First-principles data

[rev-vdW-DF2] AlH(iPr-amd) adsorbed on Co(0001), iPr-amd: N,N'-diisopropylacetamidinate (remark: some starts fell apart, so it may be short-lived): internal Al-H bond length of the adsorbate = 1.59 Å
[rev-vdW-DF2] AlH2(acac) adsorbed on Al/Ir-terminated IrAl(110), acac: acetylacetonate (remark: a bond is so stretched that an adsorbate may be little more than its pieces): internal Al-H bond length of the adsorbate = 1.98 Å